At the DFT (LDA) level, the (0 0 1) face of IrPTe in P213, no. 198 (t_film = 6.0 Å) shows a computed E_g (direct) of 0.443 eV.
According to PET-OMat-S (machine-learned potential), Sc3RhAu2 in P4/mmm, no. 123 has a G_VRH of 39.99 GPa, a VRH Young's modulus of 107.4 GPa, an elastic constant C11 of 151.5 GPa, an elastic constant C12 of 98.70 GPa, an elastic constant C13 of 93.55 GPa and an elastic constant C33 of 151.6 GPa.
At the r²SCAN-L level, Ir2Ni in Pnma, no. 62 shows a N(E) within ~0.4 eV of E_F of 1.361 states/eV per atom.
At the HISS level, Sr2BeP2 in Cmc21 shows a computed largest energy gap near the Fermi level of 0.540 eV and a computed HOMO-LUMO gap of 0.540 eV.
At the DFT-r2SCAN level, the (1 0 0) face of YRuZn2 in I4/mmm, no. 139 (t_film = 8.0 Å) shows a N(E) within ~0.2 eV of E_F of 0.630 states/eV per atom.
At the DFT-r2SCAN level, the (1 0 0) face of InAl2N3 in Imm2, no. 44 (t_film = 9.6 Å) shows an IP of 5.5 eV.
At the DFT-r2SCAN level, SrPt2InSb in P21/m, no. 11 shows a shortest nearest-neighbor distance of 2.616 angstrom.
According to DFT-HSE06, the (10-10) face of Ca3Pd2In3Ge in P-62m, no. 189 (t_film = 6.6 Å) (remark: doubtful: it includes the strain energy of another functional's geometry) has a surface energy γ of 0.9 J/m2.
According to DFT (LDA), the (11-20) face of WRuNiSi3 in R3m, no. 160 (t_film = 5.8 Å) has a N(E) within ~0.2 eV of E_F of 0.755 states/eV per atom.
According to DFT-HSE06, a two-dimensional crystal of silver chromium thiophosphate (AgCrP2S6) in P2/c, no. 13 (2 layers thick) (remark: not the ground state) has an EA of 4.5 eV.
At the HISS level, Cr2MnZnF8 in C2/m, no. 12 (remark: not the ground state) shows a largest single-site spin moment (m_max) of 4.437 μB.
At the DFT-PBEsol level, the (001) surface of Mn4GeS8 in F-43m (4.6 Å film) shows a surface energy γ of 0.3 J/m2.